Calculated properties

V_O + 2 F near the m-HfO$_2$(001)/a-SiO$_2$ interface, 0.7 Å into the monoclinic HfO2 from interface 1 by r2SCAN meta-GGA (remark: one site in one model; includes a wider rearrangement of the stack; not checked against measurements) => binding energy (positive if bound) relative to 2 separate atoms of interstitial F 3.4 Å into the monoclinic HfO2 (Fermi level at the VBM of monoclinic HfO2) 5.54 eV